DFT results

| compound | system | theory | remark | result |
|---|---|---|---|---|
| Ga-Zn-O in the amorphous phase (Ga:Zn at. ratio 2:1) | O atom (of those within 4 Å) whose 1s level changes most at an O vacancy holding one H (charge -1; with two electrons trapped on metals) | r2SCAN ΔSCF | not checked against measurements; a learned potential made the glass; some sites may ionize in a larger cell; some sites include a lasting rearrangement of the glass | 1-standard-deviation spread of the O 1s XPS chemical shift over 26 sites 0.40 eV |
| In-Ga-O in the amorphous phase (In:Ga at. ratio 1:5) | hydroxyl's O at interstitial H (charge -1; with two electrons trapped on metals) | HSE06 ΔSCF on r2SCAN geometries | a learned potential made the glass; some sites may ionize in a larger cell; some sites aren't minima in HSE06; most sites include a lasting rearrangement of the glass; most sites are probably less stable than at charge +1 | 1-standard-deviation spread of the O 1s XPS chemical shift over 33 sites 0.50 eV |
| amorphous In-Zn oxide (In:Zn = 1:1) | hydroxyl's O at interstitial H (charge +1) | HSE06 ΔSCF on r2SCAN geometries | a learned potential made the glass; some sites aren't minima in HSE06; some sites include a lasting rearrangement of the glass | 1-standard-deviation spread of the O 1s XPS chemical shift over 28 sites 0.40 eV |
| amorphous In-Ga-Zn-O (In:Ga:Zn = 1:3:2) | O atom (of those within 4 Å) whose 1s level changes most at an O vacancy holding one H (charge -1; with two electrons trapped on metals) | LAK ΔSCF on r2SCAN geometries | not checked against measurements; a learned potential made the glass; some sites may ionize in a larger cell; some sites aren't minima in HSE06; some sites include a lasting rearrangement of the glass; most sites are probably less stable than at charge +1 | 1-standard-deviation spread of the O 1s XPS chemical shift over 26 sites 0.43 eV |